When the aqueous conversion of [Hf(C3H4O3)(OH)2(H2O)3] (pentagonal bipyramidal, singlet, ligand bound by 1 alcohol O and 1 carboxyl O) to [Hf(C3H5O3)(OH)3(H2O)] (octahedral, singlet, ligand bound by 1 alcohol OH and 1 carboxyl O, protonated at coordinated alcohol O) (balanced by liquid water; ligand, in any protonation state: L-lactate) is calculated with ωB97M-V/SMD//B3LYP-D4 with no outer waters (remark: not checked against measurements), the standard Gibbs energy change at 25 °C is -14.9 kJ/mol.

When the aqueous conversion of [Al(C2H4NO2)2(H2O)2]⁺ (octahedral, singlet, ligand bound by 2 amine N and 2 carboxyl O) to [Al(C2H4NO2)(C2H5NO2)(OH)(H2O)2]⁺ (octahedral, singlet, ligand bound by 1 amine N and 2 carboxyl O, protonated at amine N) (balanced by liquid water; ligand, in any protonation state: glycinate) is calculated with PBE0-D3(BJ)/SMD//B3LYP-D4 with no outer waters (remark: not checked against measurements), the standard Gibbs energy change at 25 °C is 17.6 kJ/mol.